Simulation summary

Task: estimate the PBE+D3 result for a sheet of ordered In0.5Ga0.5S (2L, θ = 180°, S atop S) (remark: doubtful).
Answer: electron affinity 4.30 eV

Task: estimate the optB88-vdW result for a sheet of SnS2 (tin sulfide) (parallel-stacked bilayer, S on top of S).
Answer: electron affinity 5.60 eV

Q: What does rev-vdW-DF2 give for a sheet of WO2 (tungsten oxide) (double layer, 180° relative rotation, O facing a hollow of the other layer)?
A: The electron affinity is 5.28 eV.

Task: estimate the PBE+D3(BJ) result for a sheet of WS2 (tungsten sulfide) (2L, θ = 180°, S atop S).
Answer: electron affinity 3.81 eV

Task: estimate the PBE+D3(BJ) result for a sheet of ordered GaSe0.5S0.5 (double layer, 180° relative rotation, S facing a hollow of the other layer) (remark: doubtful).
Answer: electron affinity 3.77 eV

Q: What does HSE06@PBE give for a sheet of MoTe2 (two layers, turned 180°, Te over a hollow) (remark: doubtful: the step to a band edge, which was taken from another method's bands, may not hold here)?
A: The electron affinity is 3.47 eV.

Task: estimate the hybrid DFT (HSE06) result for a sheet of Zn2PI (remark: doubtful).
Answer: electron affinity 2.85 eV

Q: What does rev-vdW-DF2 give for a sheet of InSe (indium selenide) (bilayer, one layer rotated by 180°, Se directly above In)?
A: The electron affinity is 4.96 eV.

Q: What does PBE0@PBE give for a sheet of Ge2S5Sb2?
A: The electron affinity is 4.48 eV.

Task: estimate the DFT (LDA) result for a sheet of InSbSeTe2 (bilayer, one layer rotated by 180°, Te directly above Se) (remark: doubtful).
Answer: electron affinity 5.44 eV

Q: What does PBE+D3(BJ) give for a sheet of SnZnTe2 (two layers, parallel, Te over a hollow) (remark: doubtful)?
A: The electron affinity is 5.36 eV.

Q: What does DFT (LDA) give for a sheet of CdF2 (cadmium fluoride) (bilayer, one layer rotated by 180°, F directly above Cd) (remark: doubtful)?
A: The electron affinity is 5.80 eV.

Task: estimate the hybrid DFT (HSE06) result for a sheet of Bi2SeTe2 (bilayer, one layer rotated by 180°, Te directly above Bi) (remark: doubtful).
Answer: electron affinity 4.48 eV

Q: What does PBE+D3(BJ) give for a sheet of BiSSbTe2 (bilayer, parallel stacking, Te over Sb) (remark: doubtful)?
A: The electron affinity is 4.30 eV.

Task: estimate the PBE+D3(BJ) result for a sheet of Tl2O (thallium oxide) (2L, θ = 180°, Tl atop Tl).
Answer: electron affinity 4.01 eV

Task: estimate the revPBE result for a sheet of MoSeTe (parallel-stacked bilayer with Te in the hollow position) (remark: doubtful).
Answer: electron affinity 4.64 eV

Q: What does HSE03 give for a sheet of BiSbSeTe2 (bilayer, parallel stacking, Te over Sb) (remark: doubtful)?
A: The electron affinity is 4.39 eV.

Task: estimate the PBE0@PBE result for a sheet of SSeSn (bilayer, one layer rotated by 180°, Se directly above S) (remark: doubtful).
Answer: electron affinity 5.19 eV

Q: What does RPBE+D3 give for a sheet of CdInAlS4 (cadmium indium aluminum sulfide) (bilayer, parallel stacking, S above subsurface S) (remark: doubtful)?
A: The electron affinity is 3.98 eV.

Task: estimate the DFT (r2SCAN) result for a sheet of InSbSe2Te (bilayer, parallel stacking, Te over Se) (remark: doubtful).
Answer: electron affinity 5.81 eV

Q: What does PBE+D3(BJ) give for a sheet of InTe (indium telluride) (2L, θ = 180°, Te atop Te)?
A: The electron affinity is 3.95 eV.

Task: estimate the hybrid DFT (HSE06) result for a sheet of BiSbTe3 (remark: doubtful).
Answer: electron affinity 4.14 eV

Q: What does HSE06@PBE give for a sheet of Bi2STe2 (parallel-stacked bilayer, Te on top of Te)?
A: The electron affinity is 4.33 eV.

Q: What does rev-vdW-DF2 give for a sheet of MoSe2 (molybdenum selenide) (double layer, 180° relative rotation, Se facing a hollow of the other layer)?
A: The electron affinity is 4.15 eV.